r2SCAN+rVV10 with HSE06 band edges predicts that P63/mmc LiO(10-10) on Fm-3m PbS(100) (remark: this method missed its lab check) has a conduction offset (film less substrate) of 3.29 eV. r2SCAN+rVV10 with HSE06 band edges predicts that PbS(100) [Fm3̄m] on a SiB₃(010) [Imma] substrate (remark: this method missed its lab check) has a conduction offset (film less substrate) of -1.09 eV. r2SCAN+rVV10 predicts that ZnS(110) [F4̄3m] on a SiGe(110) [F4̄3m] substrate, coincidence cell 2 (remark: this method missed its lab check) has a conduction offset (film less substrate) of 0.22 eV. r2SCAN+rVV10 with HSE06 band edges gives Ca₃BiN(110) [Pm3̄m] on a PbZrO₃(100) [Pbam] substrate (remark: this method missed its lab check) a conduction offset (film less substrate) of -0.02 eV. r2SCAN+rVV10 with HSE06 band edges predicts that BAs(110) [F4̄3m] on a TlI(010) [Cmcm] substrate (remark: this method missed its lab check) has a conduction offset (film less substrate) of 0.88 eV. r2SCAN+rVV10 with HSE06 band edges predicts that MgTi₂O₅(001) [Cmcm] on a PbS(111) [Fm3̄m] substrate (remark: this method missed its lab check) has a conduction offset (film less substrate) of 1.52 eV. r2SCAN+rVV10 with HSE06 band edges gives GeSb₂Te₄(0001) [R3̄m] on a Ta₂O₅(100) [C2/c] substrate (remark: this method missed its lab check) a conduction offset (film less substrate) of -0.25 eV. r2SCAN+rVV10 with HSE06 band edges gives I4/mmm Bi2O2Se(103) on F-43m CdS(110) a conduction offset (film less substrate) of -0.56 eV. r2SCAN+rVV10 with HSE06 band edges predicts that BiF₃(010) [Pnma] on a GaN(100) [F4̄3m] substrate (remark: this method missed its lab check) has a conduction offset (film less substrate) of 0.71 eV. r2SCAN+rVV10 with HSE06 band edges gives Bi₂O₂Te(101) [I4/mmm] on an InSe(0001) [P6̄m2] substrate (remark: this method missed its lab check) a conduction offset (film less substrate) of 0.03 eV. r2SCAN+rVV10 with HSE06 band edges predicts that BiGaO₃(001) [Pcca] on a Bi₄Ge₃O₁₂(100) [I4̄3d] substrate has a conduction offset (film less substrate) of -1.13 eV. r2SCAN+rVV10 with HSE06 band edges gives Y₂O₃(110) [Ia3̄] on a Bi₁₂SiO₂₀(110) [I23] substrate a conduction offset (film less substrate) of 1.68 eV. r2SCAN+rVV10 with HSE06 band edges gives I4/mcm TlInSe2(211) on C2/m Ga2O3(100) (remark: this method missed its lab check) a conduction offset (film less substrate) of -0.01 eV. r2SCAN+rVV10 with HSE06 band edges gives Cm AlGa3N4(010) [wurtzite (11-20)] on Cmc21 Bi2SiO5(100) (remark: this method missed its lab check) a conduction offset (film less substrate) of 0.80 eV. r2SCAN+rVV10 with HSE06 band edges gives PbSe(100) [Fm3̄m] on a Ba₂CaWO₆(110) [I4/m] substrate (remark: this method missed its lab check) a conduction offset (film less substrate) of -0.91 eV. r2SCAN+rVV10 with HSE06 band edges predicts that InGaZnO₄(112̄0) [R3m] on a PbS(111) [Fm3̄m] substrate (remark: this method missed its lab check) has a conduction offset (film less substrate) of 0.27 eV. r2SCAN+rVV10 with HSE06 band edges predicts that I-43d Bi4Ge3O12(100) on I-42m Cu2WS4(001) (remark: this method missed its lab check) has a conduction offset (film less substrate) of 0.42 eV. r2SCAN+rVV10 with HSE06 band edges predicts that Pbcn BiVO4(010) on Pmc21 AlInN2(010) [wurtzite (10-10)] (remark: this method missed its lab check) has a conduction offset (film less substrate) of -0.62 eV. r2SCAN+rVV10 gives P-4m2 AlInP2(001) [zincblende (100)] on F-43m CuBr(100), fit 2 (remark: this method missed its lab check) a conduction offset (film less substrate) of 0.05 eV. r2SCAN+rVV10 with HSE06 band edges gives InSb(100) [F4̄3m] on a La₂O₃(0001) [P3̄m1] substrate (remark: this method missed its lab check) a conduction offset (film less substrate) of -2.40 eV. r2SCAN+rVV10 with HSE06 band edges predicts that Bi₂O₃(010) [P2₁/c] on an AlN(112̄0) [P6₃mc] substrate (remark: this method missed its lab check) has a conduction offset (film less substrate) of -2.31 eV. r2SCAN+rVV10 with HSE06 band edges gives Rb₂Se(110) [Fm3̄m] on a BiInO₃(100) [Pna2₁] substrate a conduction offset (film less substrate) of -0.48 eV. r2SCAN+rVV10 with HSE06 band edges predicts that PbF₂(110) [Fm3̄m] on a SnSe(010) [Cmcm] substrate has a conduction offset (film less substrate) of 1.95 eV. r2SCAN+rVV10 with HSE06 band edges gives HfO₂(100) [Pca2₁] on a GeSb₂Te₄(0001) [R3̄m] substrate (remark: this method missed its lab check) a conduction offset (film less substrate) of 2.62 eV.